{"compound": "ilmenite-type NaNbO3", "space_group": "#148", "system": "(10-11) facet, 4.4-Å-thick slab", "method": "DFT-PBE", "remark": "doubtful: it includes the strain energy of another functional's geometry", "E_surf [J m-2]": 0.64}
{"compound": "Al2 C1 O1", "space_group": "#187", "system": "(11-20) facet, 3.5-Å-thick slab", "method": "DFT-PBEsol", "calculated band gap Eg [eV]": 2.18}
{"compound": "Cs3 F2 H1", "space_group": "#71", "method": "DFT-PBEsol", "lowest optical phonon frequency at Γ (imaginary shown as negative) [cm-1]": 41.22}
{"compound": "Fe1 Ni2 Pd1", "space_group": "#139", "system": "(100) facet, 7.3-Å-thick slab", "method": "DFT-PBEsol", "density of states N(E) averaged over approximately EF ± 0.2 eV [states/eV per atom]": 1.099, "spin polarisation near the Fermi level [%]": -64.49, "largest single-site spin moment (m_max) [Bohr magnetons]": 3.073}
{"compound": "Cd5 Mg1 S3 Se3", "space_group": "#6", "system": "neutral S vacancy (site 3 of 3), 24-atom cell, chemical potentials of the pure elements", "method": "PET-OMat-S (machine-learned potential)", "defect formation energy [eV]": 2.69}
{"compound": "defect chalcopyrite ZnAl2Se4", "method": "DFT (LDA)", "c44 [GPa]": 40.24, "νH": 0.249, "speed of sound (longitudinal, polycrystalline) [km/s]": 4.366, "polycrystalline shear wave velocity [km/s]": 2.524, "θD from the mean sound velocity [K]": 293.8}
{"compound": "Mg1 N1 Se3", "space_group": "#148", "method": "rev-vdW-DF2", "remark": "doubtful: it includes the strain energy of another functional's geometry", "enthalpy of formation [eV atom⁻¹]": -0.07}
{"compound": "zinc-blende HfC", "space_group": "#216", "system": "(110) facet, 14.1-Å-thick slab", "method": "DFT-PBEsol", "calculated band gap Eg [eV]": 0.15}
{"compound": "N2 Si1 Zn1", "space_group": "#156", "system": "neutral N vacancy (next to 1 Si), 36-atom supercell, -0.75% in-plane biaxial strain, (0001)-oriented in the ordered crystal's frame, pure-element reservoirs", "method": "DFT (LDA)", "remark": "doubtful: it includes the strain energy of another functional's geometry", "defect formation energy [eV]": 2.40}
{"compound": "Mg1 Ni4 S8", "space_group": "#166", "method": "DFT-PBEsol", "remark": "doubtful", "density of states N(E) averaged over approximately EF ± 0.4 eV [states/eV per atom]": 0.504}
{"compound": "MnFe2Co2", "space_group": "C2/m", "method": "PET-OMat-S (machine-learned potential)", "enthalpy of formation [eV atom⁻¹]": 0.01}
{"compound": "Ge1 O4 Ti1", "space_group": "#113", "system": "(100) facet, 6.8-Å-thick slab", "method": "DFT-r2SCAN", "E_surf [J m-2]": 1.05}